Computed values

compound & case & functional & lowest empty d level relative to the conduction band minimum (G0W0 on top of r²SCAN+U) [eV] \\
\hline
calcite-type VBO3 & start: r²SCAN+U & spin-polarised G0W0@r2SCAN+U & 0.00 \\